We ran rev-vdW-DF2//r2SCAN+rVV10 on the removal of one surface atom as SiCl4(g) on silicon (100)-(2×1) with a single hydrogen on each dimer atom, after 5.1 H per nm² are replaced by chlorine (lateral cell area of 1.18 nm²) (remark: not checked against measurements; an upper bound) and found that its E$_{removal}$ (easiest site found, any ligands from the surface) is 5.47 eV.